Mn5Co (P-62m) by DFT (r2SCAN) → density of states within about 0.2 eV of the Fermi level 1.182 states/eV per atom